DFT results

formula & symmetry & case & functional & magnetization M [Bohr magnetons per atom] \\
\hline
GdCo2Ge2 & I4/mmm & +1.5% shear strain between [001] and [100] & PBEsol & 0.0 \\
Hf2SnV2Te10 & P-3m1 & - & LDA & 0.2 \\